First-principles data

| Crystal | Space group | Method | Remark | Effective mass of electrons [m_e] |
|---|---|---|---|---|
| ZnCd2Mg3S6 | P3m1, #156 | DFT (r2SCAN) | - | 0.25 |
| Mg3Cd3Se5Te | P3m1 | mBJ | - | 0.22 |
| CaNaP | P-62m, #189 | DFT (r2SCAN) | - | 0.32 |
| ScCsO2 | P63/mmc, #194 | WC | - | 0.44 |
| SbAsS2F2 | Pmn21 | optB88-vdW | - | 0.51 |
| Ag2La2Ba2SeS5 | Cm, #8 | MS1 | - | 0.32 |
| Cs2ZnSi | Cmcm | MS-B86bl | - | 0.62 |
| TiK2Br4Cl2 | I4/mmm, #139 | DFT (r2SCAN) | doubtful | 2.04 |